Computed values

DFT (r2SCAN) gives Pt2Mo-type VNi2 (Immm) a V phonon band center of 227 cm⁻¹ and a Ni phonon band center of 206 cm⁻¹.
r2SCAN+U gives VScLa2O6 (P2_1/c, #14) a La phonon band center of 127 cm⁻¹, a Sc phonon band center of 307 cm⁻¹, a V phonon band center of 303 cm⁻¹ and an O phonon band center of 385 cm⁻¹.